DFT results

Within DFT (PBEsol), fluorite-type CoSi$_2$ (Fm$\bar{3}$m, #225) is found to have a bulk elastic modulus of 194 GPa. As measured, CoSi2 (Fm-3m) has a bulk modulus of 158 GPa (298 K, 660 Å film on Si(100), from fitted C11 and C12, Brillouin scattering). SnGe3S2Se2 (Imm2) (at 1 GPa) was studied in DFT (PBE), where its length of lattice vector a equals 5.636 Å, its lattice parameter b equals 5.676 Å, its c lattice constant equals 11.40 Å, its ρ$_{calc}$ equals 5.087 g/cc, its mean distance to the closest neighbouring atom equals 2.613 Å and its minimum first-shell distance around S equals 2.452 Å. Within DFT (PBE), CoPt (Pm-3m) is found to have an electronic density of states near the Fermi level (within about 0.2 eV) of 1.630 states/eV per atom, an average Fermi velocity of 2.445 10⁵ m/s, a spin polarization near the Fermi level of -86.55 % and a largest atomic spin magnetic moment of 1.956 μB. Measurements on CoPt (CuAuI type, P4/mmm) find an ordered moment of 1.6 μB (for Co, ordered). wurtzite InP (P6$_3$mc, #186) (uniaxial strain ∥ [1$\bar{1}$00]: +1.6%) was studied in DFT (PBE), where its lowest ω$_{opt}$(Γ) (< 0 if imaginary) equals 52.09 1/cm.